Q: What does r²SCAN give for AlBeCuSi2S7 (P61)?
A: The net spin moment is 0.00 μB/atom.

Task: estimate the r2SCAN+rVV10 result for a film of orthorhombic platinum digermanide (101) on cubic carbon(110), lattice match 2.
Answer: minimum interfacial distance 1.98 angstrom